Q: What does DFT-r2SCAN give for K2SiF2Cl4 (C2/m)?
A: The density is 2.326 g/cm³, the mean distance to the nearest neighbour is 2.200 Å, the lattice constant a is 10.96 Å, the lattice constant b is 6.871 Å, the β of the conventional cell is 127.2 ° and the mean distance from K to its 11 nearest neighbours is 3.283 Å.

Q: What does DFT-r2SCAN give for intermetallic Mg2MoPt3 (P4/mmm)?
A: The density is 13.14 g/cm³, the mean distance to the nearest neighbour is 2.748 Å, the lattice constant a is 2.838 Å, the lattice constant c is 11.45 Å and the mean distance from the Mo site to its 12 nearest neighbours is 2.782 Å.